Computed values

At the r²SCAN level, Ba2Au4Zn3Bi (P-4m2) shows a shortest Au–Zn bond length of 2.57 Å, a shortest Au–Bi bond length of 2.89 Å and a shortest Ba–Au bond length of 3.49 Å.